{"compound": "α-cristobalite SiO2(101) with 4.9 single silanols per nm²", "system": "surface O atom (bonded to H and Si, and to Al of the adsorbate; donating an H bond to O; 0.1 Å below the adsorbate-free surface's top heavy atom) beside the adsorbed product of the step O-AlMe2* + N2H4 → O-AlMe(NHNH2)* + CH4 (earlier: AlMe3 monomer binds at O-H and loses Me as CH4), coverage 0.61 per nm²", "method": "r²SCAN on r²SCAN+rVV10 geometries", "remark": "the product may have lower forms", "ground-state partial charge on O from Bader analysis [e]": -1.55, "Q_Bader of O (final state, incl. core-hole charge) [e]": -0.94}
{"compound": "splitting of CH₂NC* into CH₂* and CN* on the Mo₅Si₃(110) surface with silicon as the outermost layer", "method": "rev-vdW-DF2", "stretched N-C bond length in the TS geometry (bond breaking) [Å]": 2.04, "abs(ν_imag) at the TS, rigid slab [cm-1]": 309, "net adsorbate charge at the transition state from Bader analysis [e]": -1.32, "ZPVE correction to the forward barrier height [eV]": -0.06}
{"compound": "amorphous mixed oxide of indium, gallium and zinc in the atomic proportions 1:1:2", "system": "Zn atom (bonded to 3 O; to 4 O without the defect; 2.51 Å from the defect) at an O vacancy holding one H (charge -1; as H on metal; the missing O was bonded to 1 In and 3 Zn; nearest metals Zn at 1.7 Å, In at 1.8 Å, Zn at 2.2 Å, Zn at 2.5 Å and Zn at 3.5 Å)", "method": "HSE06 on r²SCAN geometries", "remark": "such values missed their lab check; a learned potential made the glass; it may ionize in a larger cell; metals trap two of the electrons, and in HSE06 such forms are almost never as stable as charge +1", "⁶⁷Zn quadrupolar coupling constant C_Q [MHz]": 47.9}
{"compound": "the reaction CNH* → NH* + C* on Pt(111)", "method": "rev-vdW-DF2", "remark": "not checked against measurements", "reaction energy for separately adsorbed reactants and products [eV]": 0.07}